DFT results

| formula | space group | functional | spontaneous polarization Ps [μC/cm²] | upper limit of the energy barrier to polarisation reversal [meV atom⁻¹] | upper bound to the double-well depth of the polar distortion [meV atom⁻¹] | nonpolar reference energy per atom above the polar state [meV atom⁻¹] |
|---|---|---|---|---|---|---|
| silver zinc scandium fluoride Ag2ZnScF7 | Imm2 | r2SCAN | 3.2 | 0.2 | 0.2 | 0.2 |